Crystal  System  Functional  Remark  Slab deformation energy [eV]  E(adsorbate in adsorbed geometry) − E(relaxed free adsorbate) [eV]  Adsorbate-surface interaction energy E$_{int}$ at the adsorbed geometry [eV]  non-local dispersion part of the adsorption energy [eV]
AlEt3 adsorbed on fluorinated bixbyite In2O3(111), with 3.4 bridging F per nm²  coverage 0.56 per nm², intact  r²SCAN+rVV10  at best metastable, as a reacted form is lower in r2SCAN+rVV10  0.60  1.54  -4.43  -0.63
CH3COOH adsorbed on clean InAs(110)  coverage 0.64 per nm², intact  r²SCAN+rVV10  -  0.07  0.09  -1.19  -0.22